Calculated properties

## Co4Ga (I4/m, No. 87), ε_biax = -2.4% in the (001) plane
MACE-MPA-0 (machine-learned potential) results
average volume per atom: 11 A^3/atom

## α-Zn2V2O7 (C2/c), at 3 GPa
M06-SX results
calculated bandgap: 4.4 eV

## RbNaMnF5 (Pmmm, No. 47)
GGA-PBEsol results
magnetic moment: 0.5 μB per atom

## Zr3TiSe8 (R-3m), at 1 GPa
MS-B86bl results
remark: doubtful: the gap is so narrow that the bands may be crossed or inverted
calculated bandgap: 0.1 eV

## TaNbRuCo3 (R3m, No. 160), +2.4% (11-20) biaxial strain, out-of-plane dimension fixed
GGA-PBEsol results
mean nearest-neighbour (NN) spacing: 2.526 Å
minimum first-shell coordination distance d_min of Nb: 2.793 Å
longest Nb bond length in the first coordination shell: 3.012 Å

## Ti3CoPt2Si3 (P3m1, No. 156)
r²SCAN results
average volume per atom: 16 A^3/atom

## TiBi2Sb (Cmc21, No. 36)
HSE results
frequency of the lowest Γ-point optical mode (negative values denote imaginary frequencies): 41.12 1/cm

## WV2S4Se2 (P3m1, No. 156)
r2SCAN+D3(BJ) results
magnetic moment: 0.2 μB per atom

## AgC4N3 (silver tricyanomethanide) (Ima2, No. 46), at 4 GPa
rev-vdW-DF2 results
average volume per atom: 13 A^3/atom

## CsK2RhO2 (I4/mmm), +3% biaxial strain in the (001) plane
HSE results
magnetic moment: 0.3 μB per atom

## ScPdSn (P-62m, No. 189), uniaxially strained by +2% along [0001], zero transverse strain
GGA-PBEsol results
calculated bandgap: 0.0 eV

## Zr4SiCdC2 (P-6m2, No. 187)
RPA@r2SCAN results
enthalpy of formation: -0.7 eV per atom